Simulation summary

* Hf<sub>2</sub>Mo<sub>2</sub>C<sub>3</sub>N in Pmmm: PBEsol elastic Debye temperature θ<sub>D</sub> 564.7 K
* Cs<sub>2</sub>AgTaSe<sub>4</sub> in Fddd: PBEsol polycrystalline transverse sound velocity 1.179 km s⁻¹, elastic Debye temperature θ<sub>D</sub> 120.8 K
* BaZnO<sub>2</sub> (barium zincate) in Cmcm: r2SCAN average lattice thermal conductivity at room temperature 4.850 W/(m·K), average lattice thermal conductivity of the isotopically pure crystal at room temperature 4.879 W/(m·K)
* SrAlSi in Cmcm, same cell size and shape as CaAlSi: HSE06 calculated bandgap 0.00 eV; vs measured: unstrained SrAlSi (phase not stated): band gap = 0 eV (a metal, no gap)